With r2SCAN+U+rVV10, we obtain for Ba2CuCl6 (P21/c, no. 14) an energy above hull of 10 meV/atom and a density of 3.74 g/cm³. With r2SCAN+rVV10, we obtain for monoclinic TlGaSe2 a mean Bader basin volume (Tl) of 30.9 Å³, a mean Bader basin volume (Ga) of 14.1 Å³ and a mean Bader basin volume (Se) of 32.9 Å³. Calculations on BaV10O15 (Cmce, no. 64) with r2SCAN+U yield an electrons per atom (filled shells, Ba 5p) of 5.9, a band centre from the valence band top (filled shells, Ba 5p) of -12.93 eV, an electrons per atom (filled shells, V 3d) of 3.2, a band centre from the valence band top (filled shells, V 3d) of -2.47 eV, an electrons per atom (filled shells, O 2p) of 5.0 and a band centre from the valence band top (filled shells, O 2p) of -4.89 eV. With r2SCAN+rVV10 shifted to the HSE06 gap, we obtain for InPu2Br6 (P-31m, no. 162) a refractive index at long wavelengths of 2.50, an electronic permittivity of 6.25, a refractive index at 589 nm of 2.16, a birefringence at long wavelengths of 1.216, a birefringence at 589 nm of 0.221 and an onset of direct absorption at 1 per μm of 0.63 eV. With r²SCAN, we obtain for Mn2TiGa (Fm-3m, no. 225) a volume of 14.2 Å³ per atom. Calculations on Ca2RhSnO6 (P21/c) with r²SCAN yield a mean spins with what they induce (Rh) of 1 μB. Calculations on Zr3RhN (Cmcm, no. 63) with r²SCAN yield a bulk modulus of 171 GPa. With r2SCAN+rVV10, we obtain for TiSiTe (P4/nmm, no. 129) a states at the Fermi level of 0.32 per eV per atom. With r²SCAN, we obtain for Ca2NiGe3 (Pmm2, no. 25) a volume of 21.2 Å³ per atom. Calculations on Zr2AuIn (I4/mmm, no. 139) with r²SCAN yield a net moment of 0.00 μB per atom. With r2SCAN+rVV10, we obtain for Ba3SnN (P63/mmc, no. 194) a mean Bader charge (Ba) of 1.19 e, a mean Bader charge (Sn) of -1.80 e and a mean Bader charge (N) of -1.76 e. Calculations on La3Te4Br (Pnma, no. 62) with r2SCAN+rVV10 shifted to the HSE06 gap yield a refractive index at long wavelengths of 3.02, an electronic permittivity of 9.10, a refractive index at 589 nm of 3.35, a birefringence at long wavelengths of 0.052, a birefringence at 589 nm of 0.068 and an onset of direct absorption at 1 per μm of 1.27 eV. With r²SCAN, we obtain for Ca3NbO6 (R-3, no. 148) (remark: metallic, and in good metals electrons carry most of the heat) a bulk over shear modulus of 2.86, a longitudinal sound speed of 6.68 km/s, a transverse sound speed of 3.26 km/s, a mean sound speed of 3.66 km/s, a Debye temperature of 449 K and a minimum lattice thermal conductivity of 1.2 W/(m K). With r2SCAN+U, we obtain for Cr2F5 (C2/c, no. 15) a shear modulus of 33.3 GPa, a Young's modulus of 81.1 GPa, a Poisson ratio of 0.22, a density of 3.70 g/cm³, a hydrostatic bulk modulus of 43.9 GPa and a universal anisotropy index of 3.7. Calculations on BaAgGe2 (Cmcm) with r²SCAN yield a mean interband ε2 from 800 to 2500 nm of 22. Calculations on ordered YAs0.5P0.5 (R-3m, no. 166) with r²SCAN yield an electrons per atom (filled shells, Y 4d) of 1.9, an electrons per atom (filled shells, As 4s) of 1.5, a band centre from the Fermi level (filled shells, As 4s) of -10.27 eV, an electrons per atom (filled shells, As 4p) of 4.0, a band centre from the Fermi level (filled shells, As 4p) of -2.14 eV and an electrons per atom (filled shells, P 3p) of 4.0. Calculations on La2MgPt4Sn3 (P-4m2) with r²SCAN yield a states at Fermi level with spin-orbit coupling of 0.49 per eV per atom. Calculations on Cu7Zn (Fm-3m, no. 225) with r²SCAN yield a colour CIELAB (L*) of 87, a colour CIELAB (a*) of 3, a colour CIELAB (b*) of 11 and a colour CIELAB (C*) of 11. Calculations on PdAu5Bi4 (I4, no. 79) with r²SCAN yield a states at the Fermi level of 0.43 per eV per atom. Calculations on Sm4HoN5 (I4, no. 79) with r²SCAN yield an electron mass (in the ab plane) of 0.11 m_e and an electron mass (along c) of 1.1 m_e. Calculations on MgNbZnIn (Pmmm) with r²SCAN yield a volume of 18.0 Å³ per atom. With r2SCAN+U, we obtain for NaCr3O8 (C2/m, no. 12) a field gradient Vzz (Na) of -0.73 ×10²¹ V/m², a field gradient's asymmetry (Na) of 0.87, a quadrupole coupling size (Na) of 1.84 MHz and a highest NQR line (Na) of 1.03 MHz. Calculations on Co3O2F4 (P21/c) with r2SCAN+U yield an electron density of states mass of 17 m_e, an effective density of conduction states at 300 K of 1.7e+21 per cm³, a distance to the next conduction band of its spin of 0.03 eV, a hole mass of 11 m_e, a hole density of states mass of 15 m_e and an effective density of valence states at 300 K of 1.4e+21 per cm³. With r2SCAN+rVV10 shifted to the HSE06 gap, we obtain for AuSn2SeS3 (R-3m, no. 166) a calculated onset above band gap of 0.84 eV, an onset of direct absorption at 10 per μm of 1.99 eV, a direct absorption at 589 nm of 15 per μm and an efficiency of an ideal solar cell 0.5 μm thick by direct absorption of 6.7 %. Calculations on MgRh5Al4 (P4/mmm, no. 123) with r²SCAN yield a plasma frequency of 4.43 eV, a rms Fermi velocity of 8.48 ×10⁵ m/s, a resistivity times mean free path of 23.6 ×10⁻¹⁶ Ω m², a lowest plasma frequency of 4.03 eV, a highest plasma frequency of 4.61 eV and a resistivity times mean free path along best axis of 21.9 ×10⁻¹⁶ Ω m². Calculations on ThSi2-type YSi2 (I41/amd, no. 141) with r²SCAN yield a resistivity times mean free path along worst axis of 13.8 ×10⁻¹⁶ Ω m². With HSE, we obtain for GdClF2 (Cmcm, no. 63) a calculated band gap of 6.43 eV. Calculations on TaMn4Ru (F-43m) with r²SCAN yield a nearest neighbours (Mn–Mn) of 2.41 Å, a nearest neighbours (Mn–Ru) of 2.84 Å and a nearest neighbours (Ta–Mn) of 2.84 Å. With r²SCAN, we obtain for LaRh3Sb (Imma, no. 74) a states at the Fermi level of 0.46 per eV per atom. Calculations on ZrV6Ge6 (P6/mmm) with r²SCAN yield an energy of formation of -0.48 eV per atom. Calculations on YSc3Ga2 (Immm, no. 71) with r²SCAN yield a net moment of 0.21 μB per atom. Calculations on MnPd3Au6 (P-1, no. 2) with r²SCAN yield a volume of 16.5 Å³ per atom.